| crystal | system | theory | remark | core-level P 2p binding-energy shift (relative to the perfect crystal) [eV] |
|---|---|---|---|---|
| 3C-gallium phosphide | $\mathrm{Sn_{P}}$, charge -1, atom: P with 4 Ga at 2.33 to 2.36 Å, 3.9 Å from the defect | HSE06 ΔSCF on r2SCAN geometries | such values missed their lab check, which had only other elements; one k-point can split like atoms by about 0.3 eV | -0.33 |